Simulation summary

compound; symmetry; method; net magnetic moment [μB/atom]
BIr5ReTa2; P4/nmm; r2SCAN; 0.00